We ran r2SCAN on orthorhombic HfZrNbAl [Amm2, no. 38] and found that its mean linear thermal expansion coefficient at room temperature within the full quasi-harmonic approximation (r2SCAN) is 8.2 ×10⁻⁶ K⁻¹, its fraction of the positive contribution to thermal expansion canceled by modes with negative Grüneisen parameters at room temperature (r2SCAN) is 0.00 % and its r2SCAN mismatch in average coefficient of linear thermal expansion over 300–1000 K against a target of 8 × 10⁻⁶/K is 0.5 ×10⁻⁶ K⁻¹. When tetragonal Nb$_{2}$Ni [I4/mcm, no. 140] is calculated with r2SCAN, the mean linear thermal expansion coefficient at room temperature within the full quasi-harmonic approximation (r2SCAN) is 6.9 ×10⁻⁶ K⁻¹, the fraction of the positive contribution to thermal expansion canceled by modes with negative Grüneisen parameters at room temperature (r2SCAN) is 0.00 % and the thermal stress σ$_{th}$ per kelvin on Si (α from r2SCAN) is 1.13 MPa/K. When hexagonal CoZn$_{3}$ [P6$_{3}$/mmc, no. 194] is calculated with r2SCAN, the mean linear thermal expansion coefficient at room temperature within the full quasi-harmonic approximation (r2SCAN) is 19.8 ×10⁻⁶ K⁻¹, the fraction of the positive contribution to thermal expansion canceled by modes with negative Grüneisen parameters at room temperature (r2SCAN) is 0.00 % and the mean linear CTE mismatch with 21 × 10⁻⁶/K at room temperature (r2SCAN) is 3.2 ×10⁻⁶ K⁻¹. When MnNi2Ge3 [Pnma] is calculated with r2SCAN, the mean linear thermal expansion coefficient at room temperature within the full quasi-harmonic approximation (r2SCAN) is 14.2 ×10⁻⁶ K⁻¹, the fraction of the positive contribution to thermal expansion canceled by modes with negative Grüneisen parameters at room temperature (r2SCAN) is 0.00 % and the mean linear CTE mismatch with 21 × 10⁻⁶/K at room temperature (r2SCAN) is 7.8 ×10⁻⁶ K⁻¹. Experimentally, ZnO (P63mc) has a linear thermal expansion coefficient of 3 10⁻⁶/K (ceramic, 298 K, 0.5% porosity). We ran r2SCAN on body-centered tetragonal zinc oxide and found that its mean linear thermal expansion coefficient at room temperature within the full quasi-harmonic approximation (r2SCAN) is 3.4 ×10⁻⁶ K⁻¹ and its fraction of the positive contribution to thermal expansion canceled by modes with negative Grüneisen parameters at room temperature (r2SCAN) is 40 %. We ran r2SCAN on rhombohedral Si$_{6}$BAs [R3m, no. 160] and found that its mean linear thermal expansion coefficient at room temperature within the full quasi-harmonic approximation (r2SCAN) is 3.8 ×10⁻⁶ K⁻¹ and its fraction of the positive contribution to thermal expansion canceled by modes with negative Grüneisen parameters at room temperature (r2SCAN) is 9 %. When orthorhombic ScSbO$_{4}$ [Cmmm, no. 65] is calculated with r2SCAN, the mean linear thermal expansion coefficient at room temperature within the full quasi-harmonic approximation (r2SCAN) is 4.2 ×10⁻⁶ K⁻¹, the fraction of the positive contribution to thermal expansion canceled by modes with negative Grüneisen parameters at room temperature (r2SCAN) is 11 % and the lattice heat conductivity over linear thermal expansivity (λ$_{lat}$/α) at room temperature with the r2SCAN functional is 8.43 MW/m. We ran r2SCAN on cubic MgNi$_{2}$Al [Fm-3m, no. 225] and found that its mean linear thermal expansion coefficient at room temperature within the full quasi-harmonic approximation (r2SCAN) is 14.1 ×10⁻⁶ K⁻¹ and its fraction of the positive contribution to thermal expansion canceled by modes with negative Grüneisen parameters at room temperature (r2SCAN) is 0.00 %. We ran r2SCAN on trigonal MgCu$_{6}$Zn$_{5}$ [P-3m1, no. 164] and found that its mean linear thermal expansion coefficient at room temperature within the full quasi-harmonic approximation (r2SCAN) is 23.4 ×10⁻⁶ K⁻¹ and its fraction of the positive contribution to thermal expansion canceled by modes with negative Grüneisen parameters at room temperature (r2SCAN) is 0.00 %. We ran r2SCAN on C15 HfCo$_{2}$ [Fd-3m, no. 227] and found that its mean linear thermal expansion coefficient at room temperature within the full quasi-harmonic approximation (r2SCAN) is 9.1 ×10⁻⁶ K⁻¹ and its fraction of the positive contribution to thermal expansion canceled by modes with negative Grüneisen parameters at room temperature (r2SCAN) is 0.00 %. We ran r2SCAN on orthorhombic TbReCo [Cmcm, no. 63] and found that its mean linear thermal expansion coefficient at room temperature within the full quasi-harmonic approximation (r2SCAN) is 8.7 ×10⁻⁶ K⁻¹, its fraction of the positive contribution to thermal expansion canceled by modes with negative Grüneisen parameters at room temperature (r2SCAN) is 0.00 % and its thermal stress σ$_{th}$ per kelvin on Si (α from r2SCAN) is 1.25 MPa/K. When hexagonal AlNbO$_{3}$ [P-6m2, no. 187] is calculated with r2SCAN, the mean linear thermal expansion coefficient at room temperature within the full quasi-harmonic approximation (r2SCAN) is 5.1 ×10⁻⁶ K⁻¹, the fraction of the positive contribution to thermal expansion canceled by modes with negative Grüneisen parameters at room temperature (r2SCAN) is 0.00 %, the lowest principal thermal expansivity at room temperature from r²SCAN is 2.5 ×10⁻⁶ K⁻¹ and the r2SCAN linear thermal expansion coefficient (LTEC) along the direction of maximum expansion at room temperature is 9.8 ×10⁻⁶ K⁻¹.